| Formula | Space group | System | Method | Tensile surface stress τ averaged over in-plane directions [N/m] |
|---|---|---|---|---|
| monoclinic RhSi (rhodium silicide) | P2_1/c, monoclinic | (010) surface, top layer RhSi, then RhSi | DFT-r2SCAN | 2.9 |
| (211) TlSe-type In0.5Ga0.5Se surface | - | top layer InGa, then Se | r2SCAN+rVV10 | -0.1 |
| RhBi3 | Pnma | (101) surface, ending in Bi over Bi, Bi and Bi | r2SCAN+rVV10 | 0.3 |
| (10-10) WZ indium arsenide surface | - | top layer InAs, then InAs | r2SCAN+rVV10 | 0.5 |
| (001) orthorhombic lanthanum palladium germanide LaPdGe2 surface | Cmcm, orthorhombic | top layer LaPdGe2, then LaPdGe2 | DFT-r2SCAN | 1.8 |
| Sc7Ga3N2 | Cmmm | (010) surface, ending in Sc over Ga | DFT-r2SCAN | 0.7 |
| (100) orthorhombic cobalt boride Co5B16 surface | Pmma, orthorhombic | top layer half a plane of B, then B | DFT-r2SCAN | 1.3 |
| SrMgPt | Pnma | (001) surface, ending in Sr over Pt | DFT-r2SCAN | 0.7 |
| (0001) rhombohedral Tl2PbSe2O8 surface | R-3m, rhombohedral | top layer Tl, then 3 O | r2SCAN+rVV10 | 0.2 |
| (11-1) monoclinic zirconium telluride Zr5Te8 surface | C2/m, monoclinic | top layer 2 Te, then Zr2Te2 | r2SCAN+rVV10 | 0.5 |
| (110) cubic dititanium carbide surface | - | top layer half a plane of Ti2C, then Ti2C and Ti2C | DFT-r2SCAN | 1.2 |
| (0001) CaAl2Si2-type Mg2BaAs2 surface | - | top layer Mg, then As | r2SCAN+rVV10 | 0.8 |